At the HSE06//r2SCAN+rVV10 level, the removal of one surface atom as SiCl(g) on 4H-SiC(0001̄) with one H on each top C atom, after adsorbing 2.0 HCl per nm² (simulation cell with a 0.98 nm² cross-section parallel to the surface) (remark: not checked against measurements; a rebuilt layer, which a real surface needn't reach; an upper bound; on the hexagonally stacked one of this polytype's two terraces) shows an energy required for removal at the least strongly held site found, any ligands being taken from the surface of 8.74 eV.
At the r2SCAN meta-GGA level, a 2D SnSiSSe sheet with the SnS prototype structure, Si and S on the upper face and Sn and Se on the lower face (after relaxation of an initially polar structure) (remark: not checked against measurements; the polarization's branch is taken from another method; another form is lower than the polar one) shows an in-plane 2D electric polarization of 540 pC/m and a metal-ion effective charge averaged over its polar off-centering of 3.8 e.
At the HSE06-D3(BJ)//r2SCAN+rVV10 level, the etch step (*Si)2SnCl2 + Cl2(g) → (*Si)SnCl3 + *SiCl (Cl2 breaking the Sn-Si back bond; once the site has reacted with 1 Cl2; Sn in place of the reacting Si atom) on (2×1)-reconstructed Si(100) surface with each dimer atom capped by a single Cl (computational cell spanning 1.18 nm² in the surface plane) (remark: includes the strain of a crowded layer; its k-points omit Γ, so the gap may be too wide) shows a computed electronic band gap of the thin slab prior to the step, with surface states included of 1.77 eV, a slab HOMO energy vs. vacuum before the reaction step of -6.50 eV and an E_LUMO − E_vac of the slab before reaction of -4.73 eV.
According to rev-vdW-DF2, Ir(cyclo[CCHCHCHCH]) adsorbed on Al/Ir-terminated IrAl(110) precovered with 4.9 AlCl per nm² (1.02 nm² of surface per periodic cell) (remark: this method missed its lab check on clean surfaces; the layer rearranges into a higher form than its reference, and a lower one may exist; an adsorbed state may be short-lived) has a formation energy, ΔE_form, using solid Ir, CH₄ gas and H₂ gas as references of 5.15 eV and a change in E_ads with respect to the pristine surface (positive = less strongly bound) of -1.07 eV.
According to RPBE//r2SCAN+rVV10, the reaction Ba(OCH3)* + F* + Si(CH3)3(OCH3)(g) → Ba(OCH3)2* + SiF(CH3)3(g) at a top Ba atom (originally bonded to 7 F) on BaF₂ surface with (111) orientation (simulation cell with a 1.48 nm² cross-section parallel to the surface) (remark: not checked against measurements) has a ΔE_uptake of the ligand of 0.47 eV.
According to ωB97X-D3(BJ), the transition state of the gas-phase protolysis Pt(MeCp)(CH3)2I + HI → Pt(MeCp)(CH3)I2 + CH4 (singlet PES, step 1/2) has a H–C separation for the bond created by the reaction of 1.39 Å and a H–C Mayer BO (bond made in the reaction) of 0.38.
At the PBEsol ΔSCF on r2SCAN+rVV10 geometries level, a Cl atom (bonded to Ta, and to Si of the surface; Cl-Ta 2.45 Å, Cl-surface Si 2.24 Å; one of 2 alike) of intact adsorbed TaCl5 on bare β-Si3N4(0001) (coverage 0.67 per nm²) (remark: not checked against measurements; the surface is metastable, as it has a lower form; partly dissociated, with a bond stretched by over 18%) shows a Cl 2p3/2 core-electron binding-energy shift relative to molecular TaCl₅ in the gas phase, Cl bound to Ta, mean over 5 atoms of -0.01 eV.
According to HSE06 ΔSCF on r2SCAN+rVV10 geometries, a C atom (in CH3; bonded to 3 H, and to Zn of the surface) of reacted InMe3 (split into C2H6In (on F and O) and CH3 (on Zn)) on wurtzite ZnO(101̄0) fluorinated to 11.9 F/nm² (surface coverage 0.75 nm⁻²) (remark: not checked against measurements; the surface is metastable, as it has a lower form; other products may be lower) has a shift in carbon 1s binding energy from that of carbon bonded to 3 H and In in trimethylindium vapour of 0.58 eV.
According to RPBE//rev-vdW-DF2, AlFI₂(ads) on Ni₂Al₃(101̄1) with Al termination (remark: the same calculation in rev-vdW-DF2 missed its lab check) has a chemisorption or physisorption energy (negative if bound) of -1.95 eV and a formation energy relative to Al(s), HF(g), HI(g) and H₂(g) of -4.91 eV.
At the HSE06 on r2SCAN geometries level, a metal with a share of the trapped electrons at an O vacancy holding one H (charge -1; with two electrons trapped on metals) in amorphous In-Ga-Zn-O (In:Ga:Zn = 2:3:1) (remark: such values missed their lab check; a learned potential made the glass; some sites may ionize in a larger cell; some sites aren't minima in HSE06; some sites include a lasting rearrangement of the glass; most sites are probably less stable than at charge +1) shows a mean abs(C_Q) of ⁷¹Ga for 24 sites with Ga as that atom of 21.7 MHz, a minimum absolute ⁷¹Ga quadrupolar coupling constant C_Q among 24 sites where that atom is Ga of 7.9 MHz, a ⁷¹Ga QCC magnitude (C_Q), max. of 24 sites where the metal is Ga of 36.3 MHz and a SD (1σ) of absolute ⁷¹Ga C_Q values (24 Ga sites) of 7.8 MHz.
According to B3LYP-D4/C-PCM, the second intermediate in the aqueous cleavage of the Si-N bond of SiF-NH at a corner of the cage Si4(NH)6, whose other corners bear H (a cluster model of silicon nitride) by F⁻ (3 further explicit waters, etchant at 1 mol/L, associative path; at this point: adduct) has a Si–N_LG distance (LG: leaving group) of 1.745 Å.
At the r2SCAN meta-GGA level, Cr on Zn's site in zinc-blende ZnSe in F-43m (net spin 4 μB at charge 0 and 5 μB at charge -1) shows a mass-weighted displacement ΔQ between charge states 0 and -1 of 2.85 amu^½ Å and a largest shift in atomic position between the relaxed 0 and -1 charge states of 0.10 Å.
At the HSE06 on r2SCAN geometries level, a Zn atom (bonded to 4 O; to 5 O without the defect; 2.37 Å from the defect) at an O vacancy (charge +2; the missing O was bonded to 2 Ga and 2 Zn; nearest metals Ga at 2.2 Å, Zn at 2.4 Å, Ga at 2.4 Å, Zn at 2.7 Å and Zn at 2.8 Å) in amorphous Ga-Zn oxide (Ga:Zn = 2:1) (remark: such values missed their lab check; a learned potential made the glass) shows a C_Q (e²qQ/h) of ⁶⁷Zn of -31.9 MHz.
At the RPBE on r2SCAN geometries level, Au in solid solution in TiSi₂ in Cmcm (Δμ_i ≤ 0 and vacancy E_f ≥ 0 as the only bounds on the rich limits, no limits from other compounds) (remark: not checked against measurements) shows a Q_int (equilibrium, Ti-rich, from the most stable site) of 5.57 eV and a Q_int (equilibrium, Si-rich, from the most stable site) of 4.88 eV.
At the LAK on r2SCAN geometries level, an O atom (bonded to 3 Ga at 1.83 to 1.89 Å) (the higher in coupling of 2 such) in amorphous GaZnO_x (Ga/Zn = 5/1) (defect-free, melt-quenched sample 8) (remark: such values missed their lab check; a learned potential made the glass) shows a C_Q(¹⁷O) of 6.15 MHz.
According to RPBE on r2SCAN geometries, an yttrium dopant on an aluminum site in AlNi in Pm3̄m (Δμ_i ≤ 0 and vacancy E_f ≥ 0 as the only bounds on the rich limits, no limits from other compounds) (remark: not checked against measurements) has a heat of solution of bulk yttrium at the Ni-rich limit of 0.62 eV and a heat of solution of bulk yttrium at the Al-rich limit of 1.66 eV.
At the HSE06 on r2SCAN geometries level, an O atom (bonded to 4 Zn; 2.38 Å from the defect) at an O vacancy (charge +2; the missing O was bonded to 1 Ga and 3 Zn; nearest metals Zn at 1.8 Å, Zn at 2.1 Å, Zn at 2.3 Å, Ga at 2.5 Å and Zn at 3.2 Å) in amorphous GaZnO_x (Ga/Zn = 1/5) (remark: such values missed their lab check; a learned potential made the glass) shows a C_Q(¹⁷O) of -1.59 MHz.
At the r2SCAN+rVV10 level, a free-standing (100) film of 8 cation layers cut from tetragonal (P42/nmc) ZrO2 (indexed on a 3.6 × 3.6 × 5.2 Å cell, with 3 × (O added as a peroxide) on each face per 37 Å² cell) (remark: not checked against measurements; it may have no barrier to the lower form; only metastable) shows an interlayer relaxation between cation layers 7 and 8 relative to the bulk (numbered from the surface with the higher vacuum level) of -3.3 %.
According to r2SCAN+rVV10, an O atom (in C10H10O3Sc; bonded to C and O; accepting an H bond from O; one of 2 alike) of the adsorbed product of the step O-Sc(C5H5)2* + O3 → O-Sc(C5H5)(C5H5O3)* (earlier: ScCp3 binds at O-H and loses Cp as CpH) on α-cristobalite SiO₂(101) slab with single (Q3) silanols at a coverage of 4.9 nm⁻² (surface coverage 0.61 nm⁻²) (remark: the product may have lower forms) has a length of the O–C bond of 1.47 Å, an oxygen–oxygen bond length of 1.47 Å, a H···acceptor distance of the hydrogen bond accepted from O of 1.81 Å and a height above the topmost non-hydrogen atom of the adsorbate-free surface of 1.7 Å.
At the harmonic transition-state theory on optB88-vdW//rev-vdW-DF2 level, the reaction Mo((CH3)3CN)2Cl2* → Mo((CH3)3CN)2Cl* + Cl* on Mo(110) precovered with 9.1 NH per nm² (1.75 nm² of surface per periodic cell) (remark: the same calculation in rev-vdW-DF2 missed its lab check on clean surfaces' barriers; the layer has a lower arrangement that the search missed; the barrier may be far too high, as the path may not begin at the reactant's lowest pose; no saddle was found on the path; may be too fast, as any rise to the separated fragments isn't counted) shows a log10 γ (reaction probability per gas-phase collision with the surface, no blocking by the layer, 300 °C) of 0.0.
According to HSE06 on r2SCAN geometries, an O atom (bonded to 2 In and 2 Zn; 3.37 Å from the defect) at an O vacancy (charge 0; the missing O was bonded to 3 In; nearest metals In at 1.9 Å, In at 1.9 Å, In at 2.3 Å, Zn at 3.5 Å and Zn at 3.5 Å) in amorphous In-Ga-Zn oxide (In:Ga:Zn = 3:1:2) (remark: such values missed their lab check; a learned potential made the glass) has a C_Q(¹⁷O) of -2.20 MHz.
At the DD-r2SCAN level, Sr on La's site in rhombohedral LaAlO3 in R-3c (net spin 2 μB at charge +1 and 1 μB at charge 0) (remark: from an extrapolated curve; such barriers missed their lab check, and real ones can be far lower) shows a classical activation energy for hole capture at charge 0, from the CC diagram of 0.04 eV and a Marcus barrier for hole capture in charge state 0 of 0.06 eV.
According to DD-PBE0 on HSE06 geometries, Hf on La's site next to a vacancy of O in hexagonal La2O3 in P-3m1 (charge -2, spin 3/2, on the O site with 4 La at a mean 2.39 Å, about C3v symmetry, nucleus: La with 6 O at 2.39 to 2.97 Å, with the most spin, mean of 3 alike) (remark: the ground state is unsure) has an atomic spin population (Voronoi partitioning) of 0.467 electrons.
According to r2SCAN+rVV10, zb-Al₀.₇₅Sc₀.₂₅N:Mg,Zr with Mg on 8.33% and Zr on 8.33% of cation sites (no applied stress, one SQS realization with cell contents Al₂₈Sc₁₂Zr₄Mg₄N₄₈) has an effective number of nearest neighbors of Zr of 3.9, an average bond length of Zr of 2.059 Å, an effective number of nearest neighbors of N of 3.8 and an average bond length of N of 1.964 Å.
According to LAK on r2SCAN geometries, a Zn atom (neighbours O at 1.95, 1.96 and 2.20 Å; H at 1.56 Å; nearest metal Zn at 2.73 Å; 1.56 Å from the defect) at an O vacancy holding one H (charge 0; as H on metal; the missing O was bonded to 1 Ga and 3 Zn; nearest metals Zn at 1.5 Å, Zn at 1.9 Å, Zn at 2.3 Å, Ga at 2.5 Å and In at 3.6 Å) in amorphous In-Ga-Zn-O (In:Ga:Zn = 1:3:6) (remark: a learned potential made the glass; it may ionize in a larger cell; this form is never the stable one in HSE06) has a local s spin magnetization inside the PAW sphere of 0.016 electrons, a n_p↑ − n_p↓ within the atomic PAW sphere of 0.012 electrons and a n_d↑ − n_d↓ in the atom's PAW sphere of 0.001 electrons.
At the HSE06 hybrid DFT level, the fluorine-germanium pair (Fᵢ–Ge_Ga) in wurtzite GaN (charge +1, spin 1/2, about C1 symmetry, nucleus: F with 1 Ga at 1.87 Å, part of the defect, 2.15 Å from the atom with the most spin) (remark: this charge is never the stable one; in a test radical the isotropic part was over 25% off the all-electron value) shows a principal value of A(¹⁹F) with the smallest magnitude of 192 MHz, an intermediate-magnitude principal value of the ¹⁹F hyperfine tensor of 193 MHz, a largest-magnitude principal value of the ¹⁹F hyperfine tensor of 590 MHz and a core-electron contribution A_1c to the ¹⁹F Fermi contact term of -86.5 MHz.
At the PBEsol on HSE06 geometries level, an As dangling bond (backed by two Ga and one In) with added F (charge 0; 0.3 Å into the amorphous Al2O3 from the interface; nearest its centre are As at 1.8 Å, F at 1.8 Å and Ga at 2.3 Å) in a stack of Al₂O₃-covered In₀.₅Ga₀.₅As(110) (remark: atoms' shifts narrowly missed their lab check; one small model of the interface; the alloy is an ordered stand-in; the passivant doesn't stay bonded at the defect; the defect has rebonded away from its first site) shows an initial-state shift in the 3d binding energy of one arsenic atom caused by the defect centered 1.8 Å away of 0.26 eV, an initial-state shift in the 2p binding energy of one gallium atom caused by the defect centered 2.3 Å away of 0.19 eV, an initial-state shift in the 2p binding energy of one aluminum atom caused by the defect centered 2.8 Å away of -0.76 eV, a defect-induced O 1s BE shift without final-state effects (mean of 2 atoms 2.8 Å from the defect center) of -0.04 eV, an initial-state shift in the 2p binding energy of one gallium atom caused by the defect centered 3.0 Å away of -0.02 eV and an initial-state contribution to the defect-induced O 1s binding-energy shift ΔE_B of an individual atom 3.2 Å from the defect center (algebraically lower of 2 distinct shifts at that distance) of -0.93 eV.
According to r2SCAN on r2SCAN+rVV10 geometries, the reaction Si-C + HBr → Si-Br + H-C of one molecule with one Si-C bond in amorphous organosilica (SiCOH) with a quarter of its siloxane linkages replaced by Si-CH₂-Si (represented by Si₃₂C₁₆O₄₈H₃₂) (a single typical 1.85 Å bond between the attacked Si (bound to 2 O, 2 C) and the leaving C (bound to 2 H, 2 Si, angles to the bond 109°, 109°, 110°)) (remark: the same calculation in r2SCAN+rVV10 missed its lab check on reaction energies; the glass is a bond-switching model) has a reaction energy ΔE referenced to the isolated molecule and the bare glass, negative if favorable of 0.72 eV.
According to PBEsol at r2SCAN's lattice, interstitial N in BN in F-43m (charge +1, D2d symmetry, local vibrational mode: the only one, mainly a stretch of N-N) has a ν_harm of 1677 cm^-1.
At the r2SCAN meta-GGA level, wurtzite AlN with Mg on 16.7% of the cation sites and Hf on 16.7% of the cation sites ((0001) film at -2% biaxial strain, one quasi-random Al32Mg8Hf8N48 cell, uniform polarization reversal through the layered hexagonal structure) (remark: not checked against measurements) shows a barrier height for polarization switching of 406.9 meV per formula unit, a total energy change on polarization reversal with the dopant configuration frozen of -5.7 meV per formula unit and a spontaneous polarisation along c, taken as half the switched charge of 128.3 μC/cm2.
At the r2SCAN meta-GGA level, InAs in F4̄3m (equitriaxial tensile stress state) (remark: on a k-mesh that may miss the band edges) shows a computed E_gap (avg. linear strain = 0%) of 0.00 eV, a computed E_gap (avg. linear strain = 0.8%) of 0.00 eV, a computed E_gap (avg. linear strain = 2%) of 0.00 eV, a computed E_gap (avg. linear strain = 4%) of 0.00 eV, a computed E_gap (avg. linear strain = 6%) of 0.00 eV and a computed E_gap (avg. linear strain = 8%) of 0.00 eV.
At the r2SCAN meta-GGA level, diffusion of interstitial vanadium in ZrSi₂ in Cmcm (c < a < b setting) shows a Q_Bader(V), lowest-energy state of 0.42 e, a local magnetic moment on V in the most stable configuration of 0 μ_B, a ground-state relaxation volume of 18.3 Å3, a minimum V-Si distance in the ground state of 2.28 Å and a minimum V-Zr distance in the ground state of 2.84 Å.